{"compound": "stannic sulfate", "space_group": "Pa-3", "method": "a search for surface states (r²SCAN)", "calculated total in-gap energy width of surface states [eV]": 1.47, "calculated extension of filled surface states into the gap from the valence band edge [eV]": 1.47, "calculated band gap narrowing due to unoccupied surface states [eV]": 0.00}
{"compound": "Ca3CdO4", "space_group": "Cmmm", "system": "face: (0 2 1)", "method": "a search for surface states (r²SCAN)", "calculated total in-gap energy width of surface states [eV]": 0.42, "calculated extension of filled surface states into the gap from the valence band edge [eV]": 0.17, "calculated band gap narrowing due to unoccupied surface states [eV]": 0.24}